Task: estimate the PBEsol (partly with r²SCAN force constants) + T-matrix and Boltzmann transport result for Cu on Si's site in 3C-SiC (F-43m) (charge -1, 2 unpaired electrons, no free-carrier scattering, 1e20 defects/cm³) (remark: the same calculation in r2SCAN missed its lab check on dopants that give free carriers; the defect's scattering is probably a little low; leaves out scattering by the defect's spin or reorientation; may not be converged in the phonon mesh; rough, as its electronic state depends on the k-points; sensitive to a small gap between the defect's levels).
Answer: lattice thermal conductivity κ_L at 300 K for a boundary mean free path of 20 nm 26.8 W/m-K, lattice thermal conductivity κ_L at 300 K for a boundary mean free path of 100 nm 51.7 W/m-K and lattice thermal conductivity κ_L at 300 K for a boundary mean free path of 1000 nm 70.5 W/m-K

Q: What does r²SCAN+rVV10 give for interstitial Ti in cristobalite-like GeSe2 (I-42d) (remark: this charge state isn't settled)?
A: The shortest Ti–Se separation, defect charge +1 is 2.56 angstrom.

Q: What does rev-vdW-DF2 give for cyclo[CH2CH2CH2CHCH] adsorbate on Al-terminated D023-ZrAl3(110) (remark: this method missed its lab check on binding energies)?
A: The free energy of adsorption with harmonic vibrational contributions at 200 °C and 10 Pa is 0.34 eV, the free energy of adsorption with harmonic vibrational contributions at 300 °C and 10 Pa is 0.61 eV and the free energy of adsorption with harmonic vibrational contributions at 400 °C and 10 Pa is 0.87 eV.

Task: estimate the HISS result for Ga on Al's site next to interstitial H in α-Al2O3 (R-3c) (net spin 1 μB at charge -2 and 0 μB at charge -3, in a metastable form at charge -3) (remark: the pair isn't bound at some charges; such barriers missed their lab check, and real ones can be far lower).
Answer: ΔE_b for electron capture, q = -2 (classical, from potential energy curves along the configuration coordinate) 0.15 eV and electron capture barrier from Marcus theory (initial charge state -2) 0.14 eV

Task: estimate the PBEsol on r²SCAN+rVV10 geometries result for a vacuum-separated Hf0.5Zr0.5O2 (100) slab containing 6 cation planes and constructed from the antipolar orthorhombic structure (space group Pbca) (bare slab with cations ordered in alternating Hf and Zr planes, Miller indices for a 10.0 × 5.2 × 5.1 Å cell) (remark: not checked against measurements; it may have no barrier to the lower form; only metastable).
Answer: surface formation energy (mean of both faces) 1.83 J/m², E − E(bulk monoclinic P21/c) 545.7 meV per cation and absolute value of the vacuum-level discontinuity across the film 0.00 eV

Q: What does r²SCAN+rVV10 give for the reaction O-TaCl4* + H2 → O-TaHCl3* + HCl (co-reactant's ligand exchange; following O-H* + TaCl5 → O-TaCl4* + HCl; the grafted Ta is bonded to one O and one OH of the surface) on low-cristobalite SiO2(101) carrying 4.9 single (Q³) SiOH groups per 100 Å² (1.63 nm² supercell)?
A: The post-reaction HOMO level of the slab relative to E_vac (any gaseous by-product removed) is -7.64 eV, the slab LUMO energy relative to vacuum after the reaction step (any gaseous product removed) is -3.89 eV and the outward dipole moment change Δμ per cell after the reaction step, relative to the surface before it, excluding any gas-phase product is 0.22 e Å.

Task: estimate the r²SCAN+rVV10 result for a single In adatom at a close-packed step of Nb(110) (remark: this method missed its lab check on barriers; the program warned about an electronic state; the slab's magnetism may be an artefact).
Answer: energy barrier for adatom hops across the upper terrace 0.123 eV, downhill hopping barrier across the step, from the upper edge 0.633 eV, Ehrlich–Schwöbel barrier via hopping (saddle-point energy at the step minus that on the terrace) 0.508 eV, push-out barrier for step descent, from the upper edge 0.508 eV and step-edge (Ehrlich–Schwoebel) barrier for interlayer exchange, descent saddle minus terrace saddle 0.383 eV

Q: What does HISS + transition-state theory with a kT/h prefactor give for a C₃≡Si• defect near the nitrided SiO2/4H-SiC interface on the (0001) and (000-1) faces (0.7 Å into the 4H-SiC from interface 1, the Si face, (0001), of 4H-SiC against nitrided SiO2, total charge 0, reaction: Si• + NH3 → Si-NH2 + H) (remark: one path at one site in one model; the bonds that change differ from those named; not checked against measurements)?
A: The base-10 logarithm of the reverse rate constant (s⁻¹) including zero-point energy at 125 °C is 6.2 and the base-10 logarithm of the reverse rate constant (s⁻¹) including zero-point energy at 400 °C is 9.2.

Task: estimate the harmonic transition-state theory on RPBE//rev-vdW-DF2 result for the reaction Ru(MeCp)2* → Ru(cyclo[C(CH2)CHCHCHCH])(MeCp)* + H* on Ru(0001) precovered with 10.1 H per nm² (1.59 nm² cell) (remark: the search may have missed a lower arrangement of the layer; any barrier to entering the layer is left out; may be too fast, as any rise to the separated fragments isn't counted).
Answer: log10 of the probability of reaction per impinging gas molecule at 300 °C, provided the layer does not block it -16.8

Q: What does transition-state theory on ωB97M-V//r²SCAN+rVV10 give for the ligand transfer O* + BBr3 → O-BBr2* + Br*, which hands Br to a top Hf atom (originally bonded to 6 O) on m-HfO2(-111), clean surface (1.31 nm² surface cell) (remark: not checked against measurements; a higher saddle may lie on the way; the saddle covers only a later part of the step)?
A: The log10 of the rate constant (s⁻¹) from the adsorbed state at 150 °C is 9.8, the log10 of the rate constant (s⁻¹) from the adsorbed state at 250 °C is 10.3 and the log10 of the rate constant (s⁻¹) from the adsorbed state at 350 °C is 10.7.

Task: estimate the result of a mean-field microkinetic model on rev-vdW-DF2 (worse than guessing on published processes) for molybdenum thermal ALD on Mo(110), precursor Mo(CO)6, second reactant NH3, third reactant H2 (doses: 10 Pa for 2 s then 100 Pa for 10 s then 100 Pa for 10 s, with 5 s purges) (remark: this model missed its lab check; the model has no sink for the precursor's carbon, so any that stays limits growth; saturation is unsure, as dense layers rebuild the surface; unlimited, CVD-like growth from an endless supply of gas, with solid C favoured).
Answer: net Mo GPC at 200 °C 71 atoms/nm²

Q: What does r²SCAN+rVV10 give for polar orthorhombic (Pca21) ZrO2 with N on 1.56% of the anion sites and Cl on 1.56% of the anion sites (stress-free, Zr32O62NCl cell)?
A: The effective number of nearest neighbors of Cl is 3.1 and the mean Cl bond length is 2.476 angstrom.

Q: What does DFT-HSE06 give for the P interstitial in Zn3MgSe4 (P-43m, #215) (atomically ordered alloy) (remark: a lower state may be missing; a charge may not be stable; this method missed its lab check on levels)?
A: The ZPL for capture of a valence-band hole (initial charge state 0) is 1.61 eV and the lattice relaxation energy for hole capture by the 0 charge state is 1.37 eV.

Q: What does RPBE//rev-vdW-DF2 give for atomic F adsorbed on Al-terminated Ni2Al3(10-11) (remark: the same calculation in rev-vdW-DF2 missed its lab check)?
A: The adsorbate binding energy (negative = attractive) is -5.56 eV and the formation energy ΔE_f with respect to gaseous HF and H2 is -1.87 eV.

Task: estimate the r²SCAN on r²SCAN+rVV10 geometries result for the reaction Sn-O + CH3OH → Sn-OCH3 + H-O of one molecule with one Sn-O bond in amorphous SnO2 (at one 2.09 Å bond picked for a low product, with the attacked Sn bonded to 6 O, and the leaving O to 3 Sn at angles of 106° and 124° to the bond) (remark: barely checked against measurements; a learned potential made the glass; probably about 0.2 eV too low, to judge by coupled cluster on molecules; the search is unsure in glasses with a metal; a higher saddle may lie on the way).
Answer: E_TS (vs. free gas + empty glass) 2.16 eV

Q: What does ωB97M-V/SMD//B3LYP-D4 give for the first transition state in the aqueous oxidation of the Si-Si bond of Si(OH)3-Si(SiH3)(GeH3)2 (a cluster model of SiGe) by H2O2 (3 further explicit waters, etchant at 1 mol/L, multistep oxidation; at this point: Si-O forms and H transfer)?
A: The Si(central)–Si(leaving) Wiberg index is 0.83, the q_IAO(central Si) is 1.56 e, the IAO charge q(Si) of the leaving atom is -0.19 e and the Wiberg bond order (WBO) of the forming silicon–oxygen bond is 0.35.